Within r2SCAN meta-GGA, an O atom (bonded to 1 In, 1 Ga and 1 Zn; 2.58 Å from the defect) at interstitial H (charge -1; as H on metal; nearest metals Zn at 1.6 Å, Ga at 1.8 Å, Ga at 2.7 Å, In at 3.1 Å and Ga at 3.3 Å) in am-InGaZnO₄ (remark: such values missed their lab check; a learned potential made the glass; usually not the lowest form at this charge) is found to have a ¹⁷O quadrupolar coupling constant C_Q of 4.71 MHz and an electric-field-gradient (EFG) asymmetry η of 0.48.